| Compound | Symmetry | System | Functional | Result |
|---|---|---|---|---|
| Ti2Al3 | - | (100) film, about 8 Å thick ({110} on the underlying cubic axes) | PBEsol | lattice constant a 2.779 Å; lattice parameter b 21.07 Å; average nearest-neighbor distance 2.697 Å; thickness d from the bottommost to the topmost atom 6.716 Å |
| ordered CsBaAs<sub>0.5</sub>Sb<sub>0.5</sub> | P4mm | - | r²SCAN | mean atomic volume 49.5 Å³/atom |